[r2SCAN] DyO₈RbS₂ [Pnna] (remark: 4f levels left out): band gap pressure coefficient = 56.5 meV/GPa, calculated ∂E_g/∂(ln V) = -2.01 eV, calculated slope of the minimum direct gap vs. ln(V/V_0) = -2.01 eV, bulk modulus (K) = 35.6 GPa
[r2SCAN+rVV10] Al2TeS2 [I41md]: band gap pressure coefficient = -20.5 meV/GPa, calculated ∂E_g/∂(ln V) = 0.67 eV, calculated slope of the minimum direct gap vs. ln(V/V_0) = 1.99 eV, bulk modulus (K) = 32.9 GPa